| Compound | Symmetry | Method | Volume [Å³ per atom] |
|---|---|---|---|
| tetragonal Sc5Mg2Rh2Ga | P4/mbm | r2SCAN | 20.9 |
| monoclinic Ni2RhPt8 | C2/m | r2SCAN | 14.5 |